Calculated properties

Q: What does a mean-field microkinetic model on r2SCAN+rVV10//rev-vdW-DF2 (worse than guessing on published processes) give for thermal ALD of Ru on Ru(10-11) from Ru(tmm)(CO)3, then HCOOH (doses: 10 Pa for 2 s then 100 Pa for 10 s, with 5 s purges, tmm: trimethylenemethane) (remark: this model missed its lab check; the model has no sink for the precursor's carbon, so any that stays limits growth; self-limited growth)?
A: The net Ru gain per ALD cycle at a substrate temperature of 400 °C is 4.0 atoms/nm².